Computed values

MgCuAgSiS4 (Pc), (010) slab | the study of adsorption in HSE06+D4 (starting from r²SCAN's structures) | adsorption energy of CO by HSE06+D4: -0.56 eV
SnPt3HfSc2Sb2 (I-4m2) | an optimally tuned hybrid (PBE-based) | tuned share of exact exchange at short range: 16.4 % | spread of the Wannier function that it's tuned on: 5.35 Å²